C17H15N3O4S [P-1] by r2SCAN+rVV10 => volume per atom 9.5 Å³/atom
LaCuW2O8 [P-1] by HSE06 => theoretical direct gap Eg^dir 2.85 eV, theoretical band gap with SOC 2.63 eV, theoretical SOC-corrected minimum direct gap 2.81 eV
CaScO(BO3) [Pnma] by GW (G₀W₀@r2SCAN) => theoretical E_gap 7.44 eV
Sc4SnBiN2 [P-6m2] by r²SCAN => number of electrons in occupied 6s states per Bi atom 1.7, normalized first moment of the occupied Bi 6s projected density of states about EF -11.95 eV, number of electrons in occupied 6p states per Bi atom 3.5, normalized first moment of the occupied Bi 6p projected density of states about EF -3.70 eV, number of electrons in occupied 2p states per N atom 4.2, normalized first moment of the occupied N 2p projected density of states about EF -4.39 eV